Compound & Symmetry & Theory & Formation energy from the elements [eV/atom] \\
\hline
Al2Te2S3 & C2/m & r2SCAN+rVV10 & -0.65 \\